DFT results

Nb2O2(Se2O5)(SeO3)2 in Pc / r2SCAN meta-GGA / r2SCAN electronic dielectric constant 4.37
Li3Zn2SbO6 in C2/m / r2SCAN meta-GGA / r2SCAN electronic dielectric constant 3.58
Na2Ca2Si5O13 in P-1 / r2SCAN meta-GGA / r2SCAN electronic dielectric constant 2.55
InAlO3 in R-3 / r2SCAN meta-GGA / r2SCAN electronic dielectric constant 3.78
Cu2ZnSiTe3S in P1 / r2SCAN meta-GGA / r2SCAN electronic dielectric constant 9.91
GaSiTe3 in P-31m / r2SCAN meta-GGA / r2SCAN electronic dielectric constant 13.26
TaSbO5 in C2/c / r2SCAN meta-GGA / r2SCAN electronic dielectric constant 4.48
AgCd2InSe4 in I-42m / r2SCAN meta-GGA / r2SCAN electronic dielectric constant 7.33